First-principles data

RPBE on r2SCAN geometries gives Ag diffusion via vacancies in Nb₄N₃ in I4/mmm (Nb-site substitutional–vacancy pair, vacancy also on the Nb site) (remark: the same calculation in r2SCAN missed its lab check) a diffusion activation energy at constant vacancy concentration of 3.04 eV.
PBEsol ΔSCF on r2SCAN+rVV10 geometries gives an O atom (in Cl2OW; bonded to W) of reacted WOCl4 (split into Cl2OW (on Al and O) and 2 × Cl (on Al)) on bare α-Al₂O₃ (0001) substrate (surface coverage 0.73 nm⁻²) (remark: not checked against measurements; other products may be lower; less sure, as electrons probably drifted into a level that the hole pulls down) an O 1s core-level shift (CLS) from the line of O bound to W in gas-phase WOCl₄ of -2.12 eV.
B2GP-PLYP-D3(BJ)//ωB97X-D3(BJ) gives the gas-phase ion-pair formation e⁻ + GaMe2(NMe2) → GaMe2⁻ + NMe2⁺ (rearranged) + e⁻ (remark: not checked against measurements) a thermochemical threshold at 0 K of 8.28 eV.
r2SCAN meta-GGA gives Ge atom migration along the coincidence-matched Cu(111)/TiN(111) heterointerface with Ti-terminated TiN (4:3 heterointerface supercell, azimuthal angle 30°, misfit strain of -2.4% and -2.4% accommodated in TiN) (remark: this method missed its lab check; an idealized interface) a substitutional Ge energy relative to the most stable Ge site there of 0.00 eV, a relative energy of the substitutional Ge–vacancy pair on Cu sites, referenced to the most stable Ge state there of 0.62 eV and a Ge interstitial(cy) energy relative to the Ge ground-state configuration there of 0.93 eV.
rev-vdW-DF2 gives the band of the Si-O stretch of O bonded to Hf and Si (mixed with the Hf-O stretch of O bonded to Hf and Si; one mode per cell) at the reacting site after the step Hf-O-H* + TiCl4 → Hf-O-TiCl3* + HCl (earlier: HfCl4 binds at O-H and loses Cl as HCl, then H2O replaces the grafted group's Cl with OH, releasing HCl (three times)) on (101)-oriented alpha-cristobalite SiO₂ with 4.9 Q3 Si-OH surface sites per nm² (1.6 nm² surface cell) (remark: such values missed their lab check in r2SCAN+rVV10; the product may have lower forms) a vibrational frequency in the harmonic approximation of 995 cm⁻¹.
ωB97M-V/C-PCM//B3LYP-D4 gives HF₂⁻-induced Si–Si cleavage of SiF₃-SiH₂F in water (cluster model for Si) (with 3 extra explicit water molecules and 1 M etchant, via an associative route) (remark: this method missed its lab check; the change with temperature is unreliable) a log10 of the reaction rate per bond in 1/s from the Eyring equation at 80 °C with 1 M etchant of 3.8.
harmonic transition-state theory on r2SCAN+rVV10//rev-vdW-DF2 predicts that the dissociation of adsorbed AlH(CH₃)₂ into adsorbed AlH(CH₃) and CH₃ on Al-terminated RuAl(100) with 22.3 preadsorbed Ru atoms per nm² (supercell area of 1.07 nm²) (remark: the same calculation in rev-vdW-DF2 missed its lab check on clean surfaces' barriers; a bond is so stretched that an adsorbate may be little more than its pieces; the program warned about an electronic state; the surface itself rearranges; the layer rearranges into a lower form than its reference; the layer has a lower arrangement that the search missed; the layer is metastable; further bonds break past the saddle) has a log10(k_rev/s⁻¹) at 300 °C, per site at unit coverages of 8.3.
optB88-vdW//rev-vdW-DF2 gives the reaction IrCp(CO)2* + O* → Ir(cyclo[CCHCHCHCH])(CO)2* + OH* on Ir(111) precovered with 5.0 O per nm² (supercell area of 1.61 nm²) (remark: the same calculation in rev-vdW-DF2 missed its lab check on clean surfaces' barriers; an adsorbate's ring lies on the surface, and has nearly left its metal) an energy barrier measured from the isolated adsorbed reactants of 1.07 eV.